First-principles data

When gaseous CoH(CO)2⁻ (anion of: dicarbonylhydridocobalt) is calculated with ωB97M-V//ωB97X-D3(BJ), the spin multiplicity of the ground state is 2.
When gaseous Mo(CO)2(PF3)⁺ (cation of: dicarbonyl(trifluorophosphine)molybdenum) is calculated with ωB97M-V//ωB97X-D3(BJ), the spin multiplicity of the ground state is 2.
When gaseous HfH2Cl⁺ (cation of: chlorodihydridohafnium) is calculated with ωB97M-V//ωB97X-D3(BJ), the spin multiplicity of the ground state is 1.
We ran ωB97M-V//ωB97X-D3(BJ) on gaseous AlH(NEt2)⁻ (anion of: (diethylamido)hydridoaluminium) and found that its spin multiplicity of the ground state is 1.
When gaseous Ru(cyclo[CH2CHCHCHCHCH])(PhEt) (PhEt: ethylbenzene) is calculated with ωB97M-V//ωB97X-D3(BJ), the ground-state spin multiplicity is 2.
We ran ωB97M-V//ωB97X-D3(BJ) on gaseous RhCp(chd)⁻ (rearranged, anion of: (1,3-cyclohexadiene)(cyclopentadienyl)rhodium) (remark: the ion is at best metastable) and found that its spin multiplicity of the ground state is 2.
We ran ωB97M-V//ωB97X-D3(BJ) on gaseous Si(NHMe) (name: (methylamido)silicon) and found that its spin multiplicity of the ground state is 2.
We ran ωB97M-V//ωB97X-D3(BJ) on gaseous Ni(EtCp)F (name: (ethylcyclopentadienyl)fluoronickel) and found that its spin multiplicity of the ground state is 3.
We ran ωB97M-V//ωB97X-D3(BJ) on gaseous OH and found that its ground-state spin multiplicity is 2.
We ran ωB97M-V//ωB97X-D3(BJ) on gaseous NiH (name: nickel monohydride) and found that its spin multiplicity of the ground state is 2.
We ran ωB97M-V//ωB97X-D3(BJ) on gaseous PtH⁺ (cation of: platinum monohydride) (remark: spin-contaminated; the ion may have a lower form) and found that its spin multiplicity of the ground state is 1.
When gaseous Mo(O)MeCl⁺ (cation of: chloro(methyl)oxomolybdenum) is calculated with ωB97M-V//ωB97X-D3(BJ), the spin multiplicity of the ground state is 2.